First-principles data

[DFT (LDA)] MoReSe4 [No. 187]: density of states within about 0.2 eV of the Fermi level = 0.621 states/eV per atom, largest spin moment on one atom = 0.000 μB
[DFT (LDA)] Sn2VSe6, sheet, +0.75% biaxial strain in its plane: magnetic moment = 0.1 μB/atom
[TPSS] BaMnPSb [I4/mmm] (remark: doubtful): density of states within about 0.2 eV of the Fermi level = 0.327 states/eV per atom
[DFT (PBE)] TaNb2P3 [No. 8]: bulk modulus = 194 GPa
[DFT (PBEsol)] CaFeF4 [No. 140], +2.4% equibiaxial strain in (001), other strain components zero: magnetic moment = 0.7 μB/atom
[PBE0@PBE] Na3TaSb2O9 [P-3m1]: calculated smallest direct gap = 4.969 eV
[DFT (PBEsol)] WSeO6 [Pmma] (remark: doubtful: it includes the strain energy of another functional's geometry): formation energy = -1.1 eV/atom
[GW (G0W0@PBEsol)] Li9P2N [R-3m]: calculated band gap = 1.8 eV
[DFT (r2SCAN)] Nb3WSe8 [No. 65], external pressure of 6 GPa: volume = 22 Å³/atom
[DFT (PBE)] HfZrTaO6 [No. 156], [11-20], [0001] shear strain component = +3.38%: density of states within about 0.2 eV of the Fermi level = 0.664 states/eV per atom, energy relative to the unstrained cell = 4.281 meV/atom, shear stress = 3.979 GPa
[SevenNet-l3i5 (machine-learned potential)] KLaHf2O6 [No. 38]: formation energy = -3.3 eV/atom
[rSCAN] Zr2InC MAX phase, +2% equibiaxial strain in (0001), other strain components zero (remark: doubtful: the average over energy may be far from the value at the Fermi level itself, and can even change the other way): density of states within about 0.2 eV of the Fermi level = 0.272 states/eV per atom